DFT results

Within PBE0-D3(BJ)//ωB97X-D3(BJ), gaseous Co(NH2NH)(EtCp) is found to have an energy of the quartet relative to the doublet of 17.4 kJ/mol.